{"formula": "Ba₂In₅P₅", "sg": "Pnma", "xc": "r²SCAN+rVV10", "B0 [GPa]": 53}
{"formula": "Hf₆ON", "sg": "P3̄1c", "xc": "DFT-r2SCAN", "Im ε_inter at ħω = 0.5 eV": 51, "Im ε_inter at ħω = 0.75 eV": 39, "Im ε_inter at ħω = 1 eV": 29, "Im ε_inter at ħω = 1.25 eV": 24, "Im ε_inter at ħω = 1.5 eV": 22, "Im ε_inter at ħω = 2 eV": 17}
{"formula": "AgO", "sg": "P4₂/mmc", "xc": "DFT-r2SCAN", "reflectance at 450 nm [%]": 32, "reflectance at 550 nm [%]": 21, "reflectance at 633 nm [%]": 10, "reflectance at 650 nm [%]": 7}
{"formula": "Ag8Au4Ge", "sg": "Pm", "xc": "DFT-r2SCAN", "DOS(EF) [per eV per atom]": 0.26}